{"formula": "6H-CdI2", "sg": "#164", "case": "2D form, 1L", "xc": "PBE+D3(BJ)", "ionization potential (IP) [eV]": 6.27}
{"formula": "HfZrO4", "sg": "#59", "xc": "GGA-PBE", "V/N [Å³/atom]": 11.3}
{"formula": "Fe4SbAs3S4", "sg": "#1", "xc": "HSE", "remark": "doubtful: it includes the strain energy of another functional's geometry", "energy relative to the composition-weighted average of FeSbS and FeAsS in their P21/c forms [meV/atom]": 21.10}
{"formula": "SnGeS2", "sg": "#8", "case": "(010) slab, 5.9 Å thin film", "xc": "DFT-LDA", "specific surface energy [J/m^2]": 0.51}
{"formula": "15R-ZnS", "case": "(11-20) slab, 7.7 Å thin film", "xc": "GGA-PBE", "mean nearest-neighbour distance [Å]": 2.291, "distance between the top and bottom atomic planes of the slab [Å]": 6.109, "minimum nearest-neighbour distance [Å]": 2.265}
{"formula": "Na2ClF", "sg": "#123", "case": "(110) slab, 10.6 Å thin film", "xc": "GGA-PBEsol", "conduction band minimum below the vacuum level [eV]": 1.37}
{"formula": "Bi3SbTe6", "case": "neutral missing Te atom (site 1 of 6) in a sheet, 20 atoms/cell", "xc": "DFT-LDA", "remark": "doubtful", "ionization potential (IP) [eV]": 5.03}
{"formula": "LaSbTe", "sg": "#129", "case": "Pb-on-Sb substitution, site fraction 1/8", "xc": "GGA-PBE", "cell parameter a [Å]": 4.447, "unit cell dimension c [Å]": 9.606, "average bond length at the dopant site (8 nearest neighbors) [Å]": 3.349, "relative change in volume per atom [%]": 0.412}